First-principles data

[HSE] regular O atom (as a self-trapping site) near the interface of amorphous Al2O3 on amorphous InGa3Zn2O8, 1.9 Å from interface 2 in a-Al₂O₃, coordinated by 2 Al (remark: one site in one model; the glass itself may hold the carrier; this method missed its lab check): (+1/0) charge transition level above the VBM of amorphous Al₂O₃ = 0.52 eV, (+1/0) charge transition level below the CBM of amorphous Al₂O₃ = 4.92 eV
[r²SCAN] oxygen interstitial close to the amorphous Al₂O₃/amorphous SiO₂ interface, d = 5.5 Å from interface 2 into a-Al₂O₃, bonding: 1 O (q = +2), 2 Al (q = -2) (remark: one site in one model; a metastable level in HSE06; includes a wider rearrangement of the stack; the defect moves or rebonds away from this site; not converged with the cell's size; its depth differs with its charge; the same calculation in HSE06 missed its lab check): (0/-1) charge transition level above the VBM of amorphous Al₂O₃ = 1.93 eV
[HSE] N on O's site near the interface of amorphous Al2O3 on amorphous InGaZnO4, 1.8 Å into the amorphous InGaZnO4 from interface 2, at a site bonded to 2 In + 2 Zn (remark: one site in one model; the glass itself may hold the carrier; includes a wider rearrangement of the stack; not converged with the cell's size; an unsure charge correction; this method missed its lab check): (+4/-1) charge transition level above the VBM of amorphous Al₂O₃ = 2.02 eV, (+4/-1) charge transition level below the CBM of amorphous Al₂O₃ = 3.42 eV
[HSE] indium interstitial close to the amorphous Al₂O₃/amorphous InGaZn₄O₇ interface, 4.6 Å into the amorphous Al2O3 from interface 1, bonded to 5 O at charge +3, bonded to 1 Al + 3 O at charge +1 (remark: one site in one model; one charge is only metastable; includes a wider rearrangement of the stack; not converged with the cell's size; this method missed its lab check): (+3/+1) charge transition level above the VBM of amorphous Al₂O₃ = 2.97 eV, (+3/+1) charge transition level below the CBM of amorphous Al₂O₃ = 2.47 eV
[HSE] V_As near the Al₂O₃/As-terminated GaAs(001) interface, 3.6 Å into the GaAs from interface 1, the upper As-terminated (001) face of GaAs against Al2O3, at a site bonded to 4 Ga (remark: one site in one model; one charge is only metastable; includes a wider rearrangement of the stack; the defect moves or rebonds away from this site; this method missed its lab check): (+2/+1) charge transition level above the VBM of amorphous Al₂O₃ = 3.45 eV, (+2/+1) charge transition level below the CBM of amorphous Al₂O₃ = 1.99 eV